Computed values

crystal & system & method & remark & reaction energy (electronic) [eV] & reaction Gibbs energy at 200 °C with all gaseous species at partial pressures of 1 bar [eV] & reaction Gibbs energy at 300 °C with all gaseous species at partial pressures of 1 bar [eV] & reaction Gibbs energy at 400 °C with all gaseous species at partial pressures of 1 bar [eV] \\
\hline
reaction 2 Ni(dmap)2(g) + 9/2 [AlH(CH3)2]2(g) → Ni2Al3(s) + 6 Al(CH3)3(g) + 4 CH3N(CH3)CH2C(CH3)O(g) + 13/2 H2(g) & dmap: 1-dimethylamino-2-propoxide & optB88-vdW//rev-vdW-DF2 & this method missed its lab check, putting depositions too far uphill & 2.53 & -6.22 & -7.83 & -9.44 \\
the reaction Mo(C6H6)2(g) + 2 SiH4(g) → MoSi2(s) + C6H6(g) + 3 C2H2(g) + 4 H2(g) & - & optB88-vdW//rev-vdW-DF2 & this method missed its lab check, putting depositions too far uphill & 4.06 & 0.29 & -0.42 & -1.14 \\
reaction 1/2 [Cu(iPr-amd)]2(g) + 1/4 [Al(CH3)3]2(g) → Cu(s) + 1/2 Al(iPr-amd)(CH3)2(g) + 1/2 CH3CH(CH3)NC(CH3)NC(CH3)CH3(g) + 1/2 CH4(g) & iPr-amd: N,N'-diisopropylacetamidinate & r2SCAN+rVV10//rev-vdW-DF2 & this method missed its lab check, putting depositions too far uphill & -0.94 & -1.63 & -1.76 & -1.89 \\
reaction Ti(N(CH3)2)2Cl2(g) + (CH3)3CNH2(g) → TiN(s) + 1/2 CH3CH(CH3)CH3(g) + 1/2 CH3C(CH2)CH3(g) + HN(CH3)2(g) + CH3NCH2(g) + 2 HCl(g) & - & r2SCAN+rVV10//rev-vdW-DF2 & this method missed its lab check, putting depositions too far uphill & 2.21 & -0.06 & -0.45 & -0.85 \\
reaction Ru(dmbd)(CO)3(g) + 6 AlH3(N(CH3)3)(g) → RuAl6(s) + 6 N(CH3)3(g) + 2 CH3CHCH2(g) + 3 CO(g) + 8 H2(g) & dmbd: 2,3-dimethylbutadiene & r2SCAN+rVV10//rev-vdW-DF2 & this method missed its lab check, putting depositions too far uphill & 0.72 & -7.15 & -8.69 & -10.24 \\
the reaction Ni(EtCp)2(g) + 14 NH3(g) → Ni(s) + 14 HCN(g) + 23 H2(g) & - & RPBE//rev-vdW-DF2 & this method missed its lab check, putting depositions too far uphill & 27.80 & 8.52 & 5.61 & 2.64 \\
balanced reaction W(CH$_{3}$)$_{6}$(g) + 3 HCHO(g) ⟶ W(s) + 6 CH$_{4}$(g) + 3 CO(g) & - & RPBE//rev-vdW-DF2 & this method missed its lab check, putting depositions too far uphill & -6.76 & -9.90 & -10.53 & -11.15 \\
balanced reaction Mo(C$_{6}$H$_{6}$)$_{2}$(g) + 10 O$_{3}$(g) ⟶ Mo(s) + 6 H$_{2}$O(g) + 12 CO$_{2}$(g) & - & r2SCAN+rVV10//rev-vdW-DF2 & this method missed its lab check, putting depositions too far uphill & -80.67 & -84.94 & -85.94 & -86.93 \\